* C1 Ge2 Pb1 (P3m1, #156): DFT-r2SCAN density of states within about 0.2 eV of the Fermi energy 0.436 states/eV per atom, mean magnitude of the group velocity on the Fermi surface 7.519 10⁵ m/s